Simulation summary

## Hg₄P₆N₁₂O in I4̄3m
PET-OMat-S (machine-learned potential) results
remark: without LO-TO splitting
highest zone-center phonon frequency: 1108 cm⁻¹

## CuFeP₂O₆ in R3
PET-OMat-S (machine-learned potential) results
remark: without LO-TO splitting
highest zone-center phonon frequency: 1106 cm⁻¹